We ran r2SCAN+rVV10 on a freestanding (001)-oriented HfO₂ thin film 6 cation layers thick, cut from the ferroelectric orthorhombic Pca2_1 phase (polar axis c, 1×2 cell, 2 OH⁻ on the positive face and 2 H⁺ on the negative face, co-doped with 1 Al for Hf and 1 F for O per 52 Å² cell, dopants in the middle layers) (remark: not checked against measurements) and found that its shortest Al–F distance is 3.87 Å and its mean change of the bond vectors well away from the dopants is 0.13 Å.